Formula & Space group & System & Method & Remark & Result \\
\hline
osmium (Os) & P6₃/mmc & unsupported (0001) film with a thickness of 0.65 nm, made, 3-atomic-layer slab, ordered N adsorption on the top side at a coverage of 7.7 × 10¹⁴ atoms/cm², conduction along [112̄0] at 300 K & PBEsol on rescaled r2SCAN geometries & not checked against measurements & ballistic Landauer conductance per unit width at μ − E_F = -0.2 eV 8.67 G₀/nm; ballistic Landauer conductance per unit width at μ − E_F = -0.1 eV 9.53 G₀/nm; ballistic Landauer conductance per unit width at μ − E_F = +0.1 eV 9.52 G₀/nm; ballistic Landauer conductance per unit width at μ − E_F = +0.2 eV 9.11 G₀/nm \\
HfN & Fm-3m & free-standing 0.9 nm thick (100) film, 4 atomic layers, 300 K, current along [001] & RPBE on rescaled r2SCAN geometries & not checked against measurements & ballistic Landauer conductance per unit width at μ − E_F = -0.2 eV 9.26 G₀/nm; ballistic Landauer conductance per unit width at μ − E_F = -0.1 eV 10.6 G₀/nm; ballistic Landauer conductance per unit width at μ − E_F = +0.1 eV 12.0 G₀/nm; ballistic Landauer conductance per unit width at μ − E_F = +0.2 eV 12.8 G₀/nm \\
Pt & Fm-3m & free-standing 1.13 nm thick (111) film, 5 atomic layers, with 7.5 F atoms/nm² adsorbed in an ordered layer on the top face, 300 K, current along [10-1] & PBEsol + non-self-consistent spin-orbit coupling & not checked against measurements & ballistic conductance normalised to width 18.3 G₀/nm; Sharvin conductance per unit cross section G_Sh/A 1.25 ×10¹⁵ S/m²; per-area ballistic conductance ratio (G/A)/(G/A)_bulk 0.711; conductivity normalised by its bulk value at the same constant τ 0.488; ballistic conductance normalised by that of the bare film for the same transport direction 0.800 \\
diplatinum silicide (Pt₂Si) & I4/mmm & unsupported (101) film with a thickness of 2.96 nm, made, slab of 27 atomic planes cleaved to leave Pt 0.82 Å above the underlying Si plane on each face, conduction along [010] at 300 K & PBEsol on rescaled r2SCAN geometries & not checked against measurements & ballistic conductance normalised to width 15.3 G₀/nm; Sharvin conductance per unit cross section G_Sh/A 0.401 ×10¹⁵ S/m²; per-area ballistic conductance ratio (G/A)/(G/A)_bulk 0.802; conductivity normalised by its bulk value at the same constant τ 0.636 \\
CoSi & P213 & free-standing 0.62 nm thick (110) film, 12 atomic layers, both faces Si-terminated and cut 0.58 Å above the next Co/Si layer, with 3.7 N atoms/nm² adsorbed in an ordered layer on the top face, 300 K, current along [001] & RPBE on rescaled r2SCAN geometries & not checked against measurements; functionals differ widely on its moments & ballistic Landauer conductance per unit width at μ − E_F = -0.2 eV 2.19 G₀/nm; ballistic Landauer conductance per unit width at μ − E_F = -0.1 eV 1.97 G₀/nm; ballistic Landauer conductance per unit width at μ − E_F = +0.1 eV 2.36 G₀/nm; ballistic Landauer conductance per unit width at μ − E_F = +0.2 eV 2.50 G₀/nm \\
triniobium aluminide (Nb₃Al) & Pm3̄n & unsupported (111) film with a thickness of 0.64 nm, made, 9-atomic-layer slab, Al termination on both surfaces, 300 K, current ∥ [12̄1] & PBEsol on rescaled r2SCAN geometries & not checked against measurements & ballistic conductance normalised to width 3.61 G₀/nm; Sharvin conductance per unit cross section G_Sh/A 0.442 ×10¹⁵ S/m²; per-area ballistic conductance ratio (G/A)/(G/A)_bulk 0.441; conductivity normalised by its bulk value at the same constant τ 0.342 \\
tantalum disilicide (TaSi₂) & P6₂22 & unsupported (101̄1) film with a thickness of 0.78 nm, made, [112̄3̄] transport at 300 K, 20-atomic-layer slab with two Si-terminated surfaces, each cleaved 0.67 Å above the underlying Si layer & DFT-r2SCAN & not checked against measurements & ballistic conductance normalised to width 1.90 G₀/nm; Sharvin conductance per unit cross section G_Sh/A 0.190 ×10¹⁵ S/m²; per-area ballistic conductance ratio (G/A)/(G/A)_bulk 0.506; conductivity normalised by its bulk value at the same constant τ 0.169 \\
osmium monosilicide (OsSi) & Pm3̄m & unsupported (110) film with a thickness of 2.91 nm, made, 14 atomic layers thick, [11̄0] transport direction, T = 300 K & PBEsol on rescaled r2SCAN geometries & not checked against measurements & ballistic conductance normalised to width 15.7 G₀/nm; Sharvin conductance per unit cross section G_Sh/A 0.419 ×10¹⁵ S/m²; per-area ballistic conductance ratio (G/A)/(G/A)_bulk 0.890; conductivity normalised by its bulk value at the same constant τ 0.574 \\
Pt₂Al₃ & P3̄m1 & unsupported (101̄0) film with a thickness of 0.44 nm, made, 4-atomic-layer slab, Al termination on both surfaces, 300 K, current ∥ [12̄10] & RPBE on rescaled r2SCAN geometries & not checked against measurements & ballistic conductance normalised to width 3.17 G₀/nm; Sharvin conductance per unit cross section G_Sh/A 0.554 ×10¹⁵ S/m²; per-area ballistic conductance ratio (G/A)/(G/A)_bulk 1.17; conductivity normalised by its bulk value at the same constant τ 0.854 \\
rhenium (Re) & P6₃/mmc & unsupported (101̄1) film with a thickness of 1.9 nm, made, 18 atomic layers, both surfaces Re-terminated and cleaved 0.35 Å above the next layer, T = 300 K, transport along [112̄3̄] & RPBE on rescaled r2SCAN geometries & not checked against measurements & ballistic conductance normalised to width 16.1 G₀/nm; Sharvin conductance per unit cross section G_Sh/A 0.652 ×10¹⁵ S/m²; per-area ballistic conductance ratio (G/A)/(G/A)_bulk 0.472; conductivity normalised by its bulk value at the same constant τ 0.224 \\
cobalt metal (Co) & P6₃/mmc & unsupported (0001) film with a thickness of 1.19 nm, made, 6-atomic-layer slab, ordered N adsorption on the top side at a coverage of 9.6 × 10¹⁴ atoms/cm², conduction along [11̄00] at 300 K & r2SCAN on rescaled PBEsol geometries & not checked against measurements & ballistic Landauer conductance per unit width at μ − E_F = -0.2 eV 13.1 G₀/nm; ballistic Landauer conductance per unit width at μ − E_F = -0.1 eV 13.6 G₀/nm; ballistic Landauer conductance per unit width at μ − E_F = +0.1 eV 14.2 G₀/nm; ballistic Landauer conductance per unit width at μ − E_F = +0.2 eV 15.1 G₀/nm \\
zirconium trialuminide (Al₃Zr) & I4/mmm & unsupported (110) film with a thickness of 1.27 nm, made, D0₂₃ structure, 9 atomic layers, Al-terminated on both faces, 300 K, current along [11̄0] & PBEsol on rescaled r2SCAN geometries & not checked against measurements & ballistic Landauer conductance per unit width at μ − E_F = -0.2 eV 4.88 G₀/nm; ballistic Landauer conductance per unit width at μ − E_F = -0.1 eV 4.47 G₀/nm; ballistic Landauer conductance per unit width at μ − E_F = +0.1 eV 4.49 G₀/nm; ballistic Landauer conductance per unit width at μ − E_F = +0.2 eV 4.79 G₀/nm \\
Os2Al3 & I4/mmm & free-standing 0.71 nm thick (001) film, 5 atomic layers, both faces Al-terminated and cut 1.26 Å above the next Os layer, 300 K, current along [010] & RPBE on rescaled r2SCAN geometries & not checked against measurements & ballistic Landauer conductance per unit width at μ − E_F = -0.2 eV 7.03 G₀/nm; ballistic Landauer conductance per unit width at μ − E_F = -0.1 eV 5.36 G₀/nm; ballistic Landauer conductance per unit width at μ − E_F = +0.1 eV 4.22 G₀/nm; ballistic Landauer conductance per unit width at μ − E_F = +0.2 eV 3.95 G₀/nm \\
titanium disilicide (TiSi₂) & Fddd & unsupported (010) film with a thickness of 1.24 nm, made, a < b < c, 18 atomic layers thick, both surfaces Si-terminated and cut 0.72 Å above the next Ti layer, ordered H adlayer of 4.9 atoms/nm² on the top surface, transport along [100] at 300 K & PBEsol on rescaled r2SCAN geometries & not checked against measurements & ballistic conductance normalised to width 8.30 G₀/nm; Sharvin conductance per unit cross section G_Sh/A 0.523 ×10¹⁵ S/m²; per-area ballistic conductance ratio (G/A)/(G/A)_bulk 0.778; conductivity normalised by its bulk value at the same constant τ 0.499; ballistic conductance normalised by that of the bare film for the same transport direction 0.885 \\
Cu₃Al & Pmmn & unsupported (010) film with a thickness of 0.39 nm, made, with a the shorter of a and b, 3 atomic layers, both terminations Al/Cu, 300 K, current flowing along [001] & PBEsol on rescaled r2SCAN geometries & not checked against measurements & ballistic Landauer conductance per unit width at μ − E_F = -0.2 eV 5.24 G₀/nm; ballistic Landauer conductance per unit width at μ − E_F = -0.1 eV 4.78 G₀/nm; ballistic Landauer conductance per unit width at μ − E_F = +0.1 eV 3.76 G₀/nm; ballistic Landauer conductance per unit width at μ − E_F = +0.2 eV 3.15 G₀/nm \\
copper dialuminide (CuAl₂) & I4/mcm & unsupported (101) film with a thickness of 0.75 nm, made, 12 atomic planes, both sides ending in Al 0.34 Å above the adjacent Cu plane as cut, ordered F overlayer adsorbed on the upper side at 4.3 atoms nm⁻², current in the [11̄1̄] direction at 300 K & RPBE on rescaled r2SCAN geometries & not checked against measurements & ballistic conductance normalised to width 5.76 G₀/nm; Sharvin conductance per unit cross section G_Sh/A 0.585 ×10¹⁵ S/m²; per-area ballistic conductance ratio (G/A)/(G/A)_bulk 0.602; conductivity normalised by its bulk value at the same constant τ 0.310; ballistic conductance normalised by that of the bare film for the same transport direction 0.919 \\
tantalum heminitride (Ta₂N) & P3̄m1 & unsupported (011̄1) film with a thickness of 1.17 nm, made, slab of 15 atomic planes cleaved to leave Ta 0.18 Å above the underlying N plane on each face, conduction along [21̄1̄0] at 300 K & PBEsol + non-self-consistent spin-orbit coupling on rescaled r2SCAN geometries & not checked against measurements & ballistic conductance normalised to width 8.38 G₀/nm; Sharvin conductance per unit cross section G_Sh/A 0.557 ×10¹⁵ S/m²; per-area ballistic conductance ratio (G/A)/(G/A)_bulk 0.851; conductivity normalised by its bulk value at the same constant τ 0.590 \\
iridium monosilicide (IrSi) & Pnma & unsupported (001) film with a thickness of 1.26 nm, made, slab of 16 atomic planes cleaved to leave Si 0.89 Å above the underlying Ir plane on each face, conduction along [010] at 300 K & PBEsol on rescaled r2SCAN geometries & not checked against measurements & ballistic Landauer conductance per unit width at μ − E_F = -0.2 eV 10.2 G₀/nm; ballistic Landauer conductance per unit width at μ − E_F = -0.1 eV 10.3 G₀/nm; ballistic Landauer conductance per unit width at μ − E_F = +0.1 eV 12.1 G₀/nm; ballistic Landauer conductance per unit width at μ − E_F = +0.2 eV 11.7 G₀/nm \\
PtAl & P213 & free-standing 3.9 nm thick (100) film, 32 atomic layers, both faces Al/Pt-terminated and cut 0.92 Å above the next Al/Pt layer, 300 K, current along the more conductive in-plane <100> axis & RPBE on rescaled r2SCAN geometries & not checked against measurements & ballistic Landauer conductance per unit width at μ − E_F = -0.2 eV 16.1 G₀/nm; ballistic Landauer conductance per unit width at μ − E_F = -0.1 eV 12.3 G₀/nm; ballistic Landauer conductance per unit width at μ − E_F = +0.1 eV 9.10 G₀/nm; ballistic Landauer conductance per unit width at μ − E_F = +0.2 eV 9.82 G₀/nm \\
ditantalum silicide (Ta₂Si) & I4/mcm & unsupported (110) film with a thickness of 0.29 nm, made, slab of 3 atomic planes cleaved to leave Ta 0.75 Å above the underlying Si plane on each face, conduction along [001] at 300 K & DFT-r2SCAN & not checked against measurements; the relaxation wasn't fully converged; magnetic here, unlike the bulk, perhaps spuriously; functionals differ widely on its moments & ballistic Landauer conductance per unit width at μ − E_F = -0.2 eV 3.83 G₀/nm; ballistic Landauer conductance per unit width at μ − E_F = -0.1 eV 3.60 G₀/nm; ballistic Landauer conductance per unit width at μ − E_F = +0.1 eV 3.27 G₀/nm; ballistic Landauer conductance per unit width at μ − E_F = +0.2 eV 3.65 G₀/nm \\
Ru₂Al₃ & I4/mmm & unsupported (101) film with a thickness of 1.86 nm, made, [010] transport at 300 K, 31-atomic-layer slab with two Al-terminated surfaces, each cleaved 0.58 Å above the underlying Al layer & PBEsol on rescaled r2SCAN geometries & not checked against measurements & ballistic Landauer conductance per unit width at μ − E_F = -0.2 eV 12.0 G₀/nm; ballistic Landauer conductance per unit width at μ − E_F = -0.1 eV 14.6 G₀/nm; ballistic Landauer conductance per unit width at μ − E_F = +0.1 eV 11.2 G₀/nm; ballistic Landauer conductance per unit width at μ − E_F = +0.2 eV 9.75 G₀/nm \\
palladium monosilicide (PdSi) & Pnma & unsupported (010) film with a thickness of 1.21 nm, made, 7 atomic layers thick, [001] transport direction, T = 300 K & PBEsol on rescaled r2SCAN geometries & not checked against measurements & ballistic Landauer conductance per unit width at μ − E_F = -0.2 eV 5.23 G₀/nm; ballistic Landauer conductance per unit width at μ − E_F = -0.1 eV 6.03 G₀/nm; ballistic Landauer conductance per unit width at μ − E_F = +0.1 eV 5.97 G₀/nm; ballistic Landauer conductance per unit width at μ − E_F = +0.2 eV 5.98 G₀/nm \\
hafnium disilicide (HfSi₂) & Cmcm & unsupported (010) film with a thickness of 1.7 nm, made, slab of 11 atomic planes cleaved to leave Si 2.10 Å above the underlying Hf plane on each face, conduction along [001] at 300 K & RPBE on rescaled r2SCAN geometries & not checked against measurements & ballistic conductance normalised to width 12.2 G₀/nm; Sharvin conductance per unit cross section G_Sh/A 0.550 ×10¹⁵ S/m²; per-area ballistic conductance ratio (G/A)/(G/A)_bulk 1.28; conductivity normalised by its bulk value at the same constant τ 1.16 \\
Ti & P63/mmc & free-standing 0.51 nm thick (10-10) film, 4 atomic layers, both faces Ti-terminated and cut 0.85 Å above the next layer, 300 K, current along [0001] & PBEsol on rescaled r2SCAN geometries & not checked against measurements; a lower magnetic state may have been missed; functionals differ widely on its moments & ballistic Landauer conductance per unit width at μ − E_F = -0.2 eV 7.61 G₀/nm; ballistic Landauer conductance per unit width at μ − E_F = -0.1 eV 7.19 G₀/nm; ballistic Landauer conductance per unit width at μ − E_F = +0.1 eV 5.27 G₀/nm; ballistic Landauer conductance per unit width at μ − E_F = +0.2 eV 6.02 G₀/nm \\